Calculated properties

wurtzite zinc oxide, oxygen-site carbon (CO), spin magnetic moments of 1 and 0 μB in charge states +3 and +2, respectively, metastable in charge state +3
functional: HISS
remark: one charge is never the lowest (negative U); such values missed their lab check
emission linewidth at 0 K for electron capture by the +3 charge state: 0.37 eV